formula, space group, case, functional, remark, result, observed
Mg6CdHf(BO3)6, No. 148, -, DFT (r2SCAN), -, volume 11.1 Å³ per atom, -
Ga2SnTe, No. 122, (110) face, RPBE, relaxed again to a volume 11% larger than its try's, adsorption energy of C by RPBE 3.83 eV, -
CrPd23Sb12Te12, No. 146, -, DFT (r2SCAN), -, largest atomic moment 3.47 μB; magnetisation 0.04 T; size of the spin polarisation at Fermi level 5 %; lead of parallel spins over the best other order 11 meV per magnetic atom, -
K4ZrSe4, No. 137, -, r2SCAN+rVV10, -, formation energy -1.50 eV per atom, -
C49 HfSi2, -, isolated Ir solute atom, DFT (r2SCAN), -, heat of solution of Ir on Si's site -0.45 eV; heat of solution of Ir on Si's site at saturation 1.33 eV; change of volume by one atom of Ir on Si's site 1.5 Å³, -
Cu2CoO5, No. 15, -, DFT (r2SCAN), -, bulk modulus 187 GPa, -
KAsO3, P-1, -, DFT (r2SCAN), -, density 3.06 g/cm³; energy above competing phases -18 meV/atom; cohesive energy 4.08 eV/atom, -
β-AlF3, -, "(110) face, another cut", DFT (r2SCAN), may be polar, surface energy 2.76 J/m², -
Ag8Cu8Zn8Sn7TcSe32, No. 5, -, r2SCAN+rVV10, -, volume 24.1 Å³ per atom, -
Sr2Ag(AsO4)2, No. 12, -, hybrid DFT (HSE06), -, theoretical band gap 2.22 eV, -
rhombohedral FeF3, R-3c, -, r2SCAN+U, -, formation energy -2.64 eV per atom, formation enthalpy -1042 kJ/mol (trigonal)
RhNb31N32, No. 221, -, DFT (r2SCAN), -, density 8.30 g/cm³; energy above competing phases 261 meV/atom; cohesive energy 6.63 eV/atom; states at Fermi level 0.49 per eV per atom, -